Computed values

Formula, Symmetry, System, Theory, Remark, Result
hexagonal Ni10Sn3, P6_3/m, "antimony dopant on a tin site, 1 in every 6 substituted", MACE-MPA-0 (machine-learned potential), -, substitution energy E_sub 0.07 eV
Ba5V5O14, P-3m1, "Zr substituting for V (site 2 of 3), 1 in 5", r²SCAN, doubtful, N(E) within ~0.4 eV of EF 0.292 states/eV per atom; spin polarization ratio near the Fermi energy 20.21 %; net spin magnetic moment per cell 3.069 μ_B; largest local magnetic moment (spin contribution) 1.831 μ_B